Simulation summary

PBEsol+DMFT at 600 K run on Ru2Gd5O12 [C2/m, no. 12], double counting: following, bands: pbesol, kelvin: 600 finished: DMFT fractional weight of one magnetic ion species in the states at the poorer gap edge = 0.00 %
PBEsol+DMFT at 600 K run on RuGdO3 perovskite, double counting: following, bands: pbesol, kelvin: 600 finished: DMFT fractional weight of one magnetic ion species in the states at the poorer gap edge = 0.00 %
PBEsol+DMFT at 600 K run on CrVO4-type VPO4 [Cmcm, no. 63], double counting: following, bands: pbesol, kelvin: 600 finished: DMFT fractional weight of one magnetic ion species in the states at the poorer gap edge = 88 %
r²SCAN+DMFT at 600 K run on V2SiO4 [Imma], double counting: following, bands: r2scan, kelvin: 600 finished: DMFT fractional weight of one magnetic ion species in the states at the poorer gap edge = 91 %
PBEsol+DMFT at 600 K run on MnSi2O5 [C2/c] finished: DMFT fractional weight of one magnetic ion species in the states at the poorer gap edge = 0.00 %
r²SCAN+DMFT at 600 K run on ScNi2O3 [P2_1/m, no. 11], double counting: following, bands: r2scan, kelvin: 600 finished: DMFT fractional weight of one magnetic ion species in the states at the poorer gap edge = 0.00 %
PBEsol+DMFT at 600 K run on alpha-Fe2O3 [R-3c, no. 167] finished: DMFT fractional weight of one magnetic ion species in the states at the poorer gap edge = 40 %